Ge (Fd-3m), ordered alloy with P on 1 of 16 Ge sites, neutral Ge15P cell of symmetry R3m / r2SCAN meta-GGA (remark: good to about 1 Å³) / (V_alloy − V_host) per P atom: 0.3 Å³